Simulation summary

| formula | space group | case | functional | energy relative to the unstrained cell [meV/atom] | shear stress [GPa] |
|---|---|---|---|---|---|
| Ga4 In1 N5 | R3m | shear strain of +1.5% between the [11-20] and [1-100] directions | PET-OMAD-S (machine-learned potential) | 0.824 | 1.439 |